[r2SCAN] GeO2Ti2 in P6_3/m, hexagonal: theoretical bandgap = 0.0 eV
[HSE06] Ag5As4Cs5Zn in P2/m, monoclinic: theoretical bandgap = 2.0 eV
[HSE06] copper(II) molybdate in C2/m, monoclinic: theoretical bandgap = 2.9 eV
[HSE06] NbO4Zr in C2/m, monoclinic: theoretical bandgap = 1.4 eV
[r2SCAN] BaBe2P2 in I4/mmm: theoretical bandgap = 0.5 eV
[HSE06] FeInMoO6 in P2_1, monoclinic: theoretical bandgap = 2.9 eV
[HSE06] Fe2Nb4O13 in C2/m, monoclinic: theoretical bandgap = 3.9 eV
[r2SCAN+rVV10] AlAsO5Sr in C2/c, monoclinic: theoretical bandgap = 3.8 eV
[HSE06] Ba2CrMn2O2P2 in I-4m2, tetragonal: theoretical bandgap = 0.0 eV
[HSE06] Lu2O5Ru in P2_1/c, monoclinic: theoretical bandgap = 2.2 eV
[HSEsol] CsBAsO4F in P213: theoretical bandgap = 6.8 eV
[HSE06] Ge2S5Tl2 in C2/c, monoclinic: theoretical bandgap = 2.9 eV; vs experimental value: Ge2S5Tl2 (phase not stated): band gap = 2.6 eV
[r2SCAN+rVV10] BaTi(BO3)2 in R-3: theoretical bandgap = 2.9 eV
[DD-r2SCANH with spin-orbit coupling] Mg2N3Nb in Cmme, orthorhombic: theoretical bandgap = 3.0 eV
[HSE06] Be7Cu20O40Zn3 in P3m1, trigonal: theoretical bandgap = 0.8 eV
[r2SCAN] LaPdSb in F-43m, cubic: theoretical bandgap = 0.5 eV
[HSE06] Cs2GaO4Tl in I-4, tetragonal: theoretical bandgap = 2.9 eV
[r2SCAN] PrH3 in Pmmn (remark: 4f levels left out): theoretical bandgap = 1.0 eV
[HSE06] S13Sc8Zr3 in P-1, triclinic: theoretical bandgap = 0.0 eV
[r2SCAN] Cu2Hf2O5 in P-1: theoretical bandgap = 0.7 eV
[PBEsol] Te2Tm in P4/nmm, tetragonal (remark: 4f levels left out): theoretical bandgap = 0.0 eV
[r2SCAN] Ba3ZrO5 in Immm: theoretical bandgap = 3.0 eV
[r2SCAN] Pt2Si3 in P63/mmc: theoretical bandgap = 0.0 eV
[r2SCAN] BaTi2Te4 in C2/m: theoretical bandgap = 0.0 eV